DFT results

Within PBE+D3(BJ), Cs₄MgAs₂Cl₁₂ (space group R3̄m, No. 166) (+0.5% biaxial strain in the (10-10) plane) is found to have a directionally averaged hole effective mass (harmonic mean) of 1.900 m_e.
BaSnF₆ (space group R3̄, No. 148) was studied in PBE (remark: doubtful), where its directionally averaged hole effective mass (harmonic mean) equals 8.359 m_e.
Within LDA, Sr₂TiPbO₆ (space group P4/mmm, No. 123) (remark: doubtful) is found to have a directionally averaged hole effective mass (harmonic mean) of 0.528 m_e.
Within PBE+D3(BJ), ordered W₀.₂₅Mo₀.₇₅S₂ (space group Pmm2, No. 25) (+2.4% biaxial strain in the (001) plane, other dimensions held) is found to have a directionally averaged hole effective mass (harmonic mean) of 0.753 m_e, an energy relative to the unstrained structure of 8.564 meV per atom and an average in-plane stress (σ_xx + σ_yy)/2 (tensile > 0) of 3.310 GPa.
Within PBEsol, Mg2Cd4Se3Te3 (space group P3m1) is found to have a directionally averaged hole effective mass (harmonic mean) of 0.249 m_e.
ordered PbHf₀.₅Ti₀.₅O₃ (space group Fm3̄m, No. 225) (+2.4% uniaxial strain along [110]) was studied in mBJ (remark: doubtful), where its directionally averaged hole effective mass (harmonic mean) equals 0.558 m_e.
Within LDA, spinel Hf₃N₄ is found to have a directionally averaged hole effective mass (harmonic mean) of 0.637 m_e.
Within LDA, InAuS₃ (space group Cc, No. 9) (remark: doubtful) is found to have a directionally averaged hole effective mass (harmonic mean) of 1.424 m_e.
Within GLLB-SC, CdGe₂I₆ (space group P3̄m1, No. 164) (+2% biaxial strain in the (0001) plane) (remark: doubtful) is found to have a directionally averaged hole effective mass (harmonic mean) of 1.370 m_e.
ordered Ge₀.₇₅Si₀.₂₅O₂ (space group C2/m, No. 12) (+2% uniaxial strain along [001]) was studied in r2SCAN, where its directionally averaged hole effective mass (harmonic mean) equals 1.349 m_e, its energy relative to the unstrained structure equals 2.599 meV per atom and its uniaxial stress σ (positive in tension) equals 4.930 GPa.
Within r2SCAN+rVV10, PbHgS₂ (space group P3m1, No. 156) is found to have a directionally averaged hole effective mass (harmonic mean) of 0.680 m_e.
Within PBEsol, ordered PbS₀.₅Se₀.₂₅Te₀.₂₅ (space group Pmm2, No. 25) (remark: doubtful: the gap is so narrow that the bands may be inverted) is found to have a directionally averaged hole effective mass (harmonic mean) of 0.319 m_e.
InSc₃O₆ (space group Pm, No. 6) (at 2 GPa) was studied in r2SCAN (remark: doubtful), where its directionally averaged hole effective mass (harmonic mean) equals 1.372 m_e.
ordered WSe₁.₂₅Te₀.₇₅ (space group P3m1, No. 156) (-3.6% biaxial strain in the (0001) plane, other dimensions held) was studied in PBE+D3(BJ) (remark: doubtful), where its directionally averaged hole effective mass (harmonic mean) equals 1.996 m_e and its energy relative to the unstrained structure equals 40.21 meV per atom.
Within PBEsol, In4P3As (space group Amm2) is found to have a directionally averaged hole effective mass (harmonic mean) of 0.087 m_e.
CsGeBrI₂ (space group P4/mmm, No. 123) was studied in PBEsol (remark: doubtful: the gap is so narrow that the bands may be inverted), where its directionally averaged hole effective mass (harmonic mean) equals 0.029 m_e.
A sheet of Cd3ZnBr8 (on the lattice of Cd3ZnCl8) was studied in AM05, where its directionally averaged hole effective mass (harmonic mean) equals 0.727 m_e.
Within r2SCAN, KLaSn₂O₆ (space group Amm2, No. 38) (+2% biaxial strain in the (010) plane) (remark: doubtful) is found to have a directionally averaged hole effective mass (harmonic mean) of 1.808 m_e.
Within optB88-vdW, ordered ZnSe₀.₈Te₀.₂ (space group Imm2, No. 44) is found to have a directionally averaged hole effective mass (harmonic mean) of 0.224 m_e, a Hill shear modulus of 24.36 GPa, a Hill-averaged Young's modulus of 63.55 GPa, a Poisson's ratio (Hill) of 0.304 and a polycrystalline P-wave velocity of 4.112 km/s.
ordered CuIn₀.₅Ga₀.₅O₂ (space group P3̄m1, No. 164) was studied in AM05+U (remark: doubtful), where its directionally averaged hole effective mass (harmonic mean) equals 2.250 m_e.
Within rev-vdW-DF2, GeF₂ (space group Pnma, No. 62) (+3% uniaxial strain along [010]) (remark: doubtful) is found to have a directionally averaged hole effective mass (harmonic mean) of 5.629 m_e.
ordered W₀.₇₅Mo₀.₂₅S₀.₅Se₁.₅ (space group P3m1, No. 156) (+2.4% uniaxial strain along [11-20], other dimensions held) was studied in GFN1-xTB (tight binding), where its directionally averaged hole effective mass (harmonic mean) equals 0.752 m_e, its energy relative to the unstrained structure equals 5.415 meV per atom and its uniaxial stress σ (positive in tension) equals 3.791 GPa.
Pb2LaTaO6 (space group P4/mmm) was studied in r2SCAN (remark: doubtful), where its directionally averaged hole effective mass (harmonic mean) equals 0.632 m_e.
A nanosheet of InGa₅Te₆ (-2.4% biaxial strain in its plane) was studied in PBEsol, where its directionally averaged hole effective mass (harmonic mean) equals 0.358 m_e, its energy relative to the unstrained structure equals 8.391 meV per atom and its mean in-plane stress (σ_xx + σ_yy)/2 (negative in compression) equals -1.396 N/m.
Within PBE+D3(BJ), ordered AlTe₀.₂₅Se₀.₂₅S₀.₅ (space group P3m1, No. 156) is found to have a directionally averaged hole effective mass (harmonic mean) of 0.305 m_e, a Hill shear modulus of 19.21 GPa, a Hill-averaged Young's modulus of 47.76 GPa, a single-crystal elastic constant C11 of 94.82 GPa and a single-crystal elastic constant C12 of 25.22 GPa.
Within GFN1-xTB (tight binding), AlB3N4 (space group Imm2) (at 1.5 GPa) (remark: doubtful) is found to have a directionally averaged hole effective mass (harmonic mean) of 1.340 m_e.
Within r2SCAN, Ba₂PbSn₃O₉ (space group P4/mmm, No. 123) (at 2.5 GPa) (remark: doubtful) is found to have a directionally averaged hole effective mass (harmonic mean) of 1.571 m_e.
Within PBE+D3(BJ), B4N3P (space group P-6m2) (remark: doubtful: the gap is so narrow that the bands may be inverted) is found to have a directionally averaged hole effective mass (harmonic mean) of 0.060 m_e.
GeSc₄Te₇ (space group P3̄m1, No. 164) was studied in rev-vdW-DF2, where its directionally averaged hole effective mass (harmonic mean) equals 0.368 m_e.
Within LDA, paraelectric SbSI (+1.2% uniaxial strain along [010]) (remark: doubtful) is found to have a directionally averaged hole effective mass (harmonic mean) of 0.428 m_e.
ordered In₀.₈Al₀.₂N (space group R3m, No. 160) was studied in r2SCAN, where its directionally averaged hole effective mass (harmonic mean) equals 0.138 m_e.
Within r2SCAN, ordered Cs₀.₅K₀.₅Cl₀.₅I₀.₅ (space group R3m, No. 160) is found to have a directionally averaged hole effective mass (harmonic mean) of 1.638 m_e.